1. gas-phase reaction MgMe2 + H2O → MgMe(OH) + CH4: PBE0-D3(BJ) (remark: not checked against measurements; the reactants first form a complex; the barrier from the reactants' complex may be much higher) activation enthalpy at 298 K (one step, from separated reactants) -40.7 kJ/mol, activation entropy at 298 K and 1 bar (one step, from separated reactants) -124 J/(mol K)
2. amorphous InGaZnO4 cooled from the melt at 270 K/ps, O atom (bonded to 3 In and 1 Ga; 3.01 Å from the defect) at an O vacancy holding two H (charge +2; as one H on metal and a hydroxyl; the missing O was bonded to 1 In, 1 Ga and 2 Zn; nearest metals Ga at 1.8 Å, In at 2.1 Å, Zn at 2.4 Å, Zn at 2.5 Å and In at 3.5 Å): r2SCAN (remark: such values missed their lab check; a learned potential made the glass) quadrupole coupling C_Q of ¹⁷O 2.95 MHz, field-gradient asymmetry η 0.67
3. interstitial H in amorphous In-Ga-Zn-O with an In:Ga:Zn atomic ratio of 4:1:1, simulation cell of 174 atoms, sample ID 6: HSE06 + transition-state theory with r2SCAN prefactors (remark: a learned potential made the glass; the activation energy is too high, to judge by measurements) log10 of the defect's diffusivity in cm²/s (charge +1, at 100 °C) -22.2, log10 of the defect's diffusivity in cm²/s (charge +1, at 200 °C) -17.5, log10 of the defect's diffusivity in cm²/s (charge +1, at 300 °C) -14.4, log10 of the defect's diffusivity in cm²/s (charge +1, at 400 °C) -12.3
4. a-WO3 surface (4.1 OH nm⁻²) representing the native oxide of tungsten, reaction Ru(tmm)(CO)3 → Ru(tmm)(CO)2* + CO (Ru(tmm)(CO)3 = tricarbonyl(trimethylenemethane)ruthenium) at a full inhibitor layer of acetic acid (bound by AcOH + OH* → C2H3O2* + H2O; 3.4 per nm²), surface cell area 1.46 nm², p = 10 Pa: transition-state theory on rev-vdW-DF2//r2SCAN+rVV10 (remark: not checked against measurements; one patch of a glass that a learned potential made; with estimated vibrations) Arrhenius activation energy of desorption of the gaseous product (250 °C) 0.25 eV, log10 of the rate constant of desorption of the gaseous product in s⁻¹ (250 °C) 11.6
5. bare TiN(100) slab, bis(ethylcyclopentadienyl)ruthenium adsorbed on a full inhibitor layer of thiophene (bound by thiophene → C4H3S* + ½ H2; 3.9 per nm²), less one molecule per cell,, surface cell area 1.78 nm², p = 10 Pa: transition-state theory on rev-vdW-DF2//r2SCAN+rVV10 (remark: not checked against measurements; with estimated vibrations) log10 of the equilibrium fractional coverage by the intact molecule, ignoring reactions (250 °C) -5.5
6. bare Cu(111), reaction HfCp(NMe2)3 → C11H22HfN3* + H* (by C-H scission; HfCp(NMe2)3 = (cyclopentadienyl)tris(dimethylamido)hafnium) at a full inhibitor layer of butylphosphonic acid (bound by BuPO3H2 → PC4H10O3* + ½ H2; 5.4 per nm²), 1.48 nm² cell, gas at 10 Pa: transition-state theory on r2SCAN+rVV10 (remark: not checked against measurements; a surface atom is drawn up, over an unknown barrier; from a constrained structure, not a true saddle; the final products' energy is unknown; the inhibitors move aside, over an unknown barrier; with estimated vibrations) log10 of the net rate per site in s⁻¹, ignoring competing reactions (150 °C) -45.6, log10 of the net rate per site in s⁻¹, ignoring competing reactions (250 °C) -37.4, log10 of the net rate per site in s⁻¹, ignoring competing reactions (350 °C) -31.8
7. the Σ3 (771)/(113)[1-10] asymmetric tilt grain boundary in diamond-cubic C: HSE06 (remark: from thin grains and few k-points, so it can be tenths of an eV off; the two grains' band edges are offset, which narrows the gap; a lower structure may exist; may depend on the cell's size) computed band gap 2.61 eV, highest occupied level relative to the bulk valence band maximum 0.02 eV, lowest empty level relative to the bulk conduction band minimum -2.56 eV
8. CHCHCC* decomposition to CCHCC* + H* on PtSi(011): non-spin-polarized r2SCAN+rVV10//rev-vdW-DF2 in VASP (remark: the same calculation in rev-vdW-DF2 missed its lab check; these minima needn't be the lowest) forward barrier from the local minimum just before the transition state 1.685 eV, reverse barrier from the local minimum just after the transition state 1.231 eV
9. GaCl2 + rearranged SiH3O⁺ + 2e⁻ channel in the electron ionization of gas-phase GaCl2(OSiH3): B2GP-PLYP-D3(BJ)//ωB97X-D3(BJ) (remark: not checked against measurements) thermochemical threshold energy at 0 K 10.62 eV
10. La substituting for Hf at the 180° domain wall on (010) in ferroelectric orthorhombic (Pca2_1) HfO2, wall without tetragonal-mode reversal or polar-layer shift, moving with O kept inside its cation tetrahedron, one q = -1 defect per 53 Å² of wall, located at (0, 0, 0) in the non-polar parent cell: LDA on r2SCAN+rVV10 geometries (remark: not checked against measurements) barrier for the same area of wall without the defect 0.191 eV
11. short-circuited Au(001)/KNbO3(001)/Au(001) capacitor with a tetragonal P4mm film, 17 cation planes thick, ending in NbO2, fcc Au strained to fit the film, abrupt single-domain model, planes counted from the interface that the polarization points away from: r2SCAN+rVV10 (remark: not checked against measurements) mean cation Bader charge in cation plane 1 2.77 e, mean cation Bader charge in cation plane 2 0.83 e, mean cation Bader charge in cation plane 3 2.86 e, mean cation Bader charge in cation plane 4 0.83 e, mean cation Bader charge in cation plane 5 2.86 e, mean cation Bader charge in cation plane 6 0.83 e
12. La-substituted wurtzite AlN (33.3% cation-site substitution), (0001) film, -1% biaxial strain, one Al32La16N48 SQS, single-domain: r2SCAN (remark: the same calculation in r2SCAN+rVV10 missed its lab check) piezoelectric constant d33,f of a clamped film (along its normal) 3.83 pm/V